Calculated properties

crystal & case & theory & remark & initial-state O 1s core-level binding energy shift relative to the O average in the defect-free film [eV] & initial-state O 1s core-level binding energy shift relative to the same atom in the defect-free structure [eV] \\
\hline
low-density amorphous InGaZnO$_{4}$ (5.24 g/cm³) & O atom (bonded to 2 In and 2 Zn; 3.84 Å from the defect) at interstitial H (charge +1; as a hydroxyl; nearest metals In at 2.6 Å, In at 2.6 Å, In at 2.9 Å, Ga at 3.1 Å and In at 3.1 Å) & r2SCAN & not checked against measurements; a learned potential made the glass; without the cell's charged background, about 0.2 eV higher per unit of positive charge; with the core hole its sign may differ & -0.25 & -0.01 \\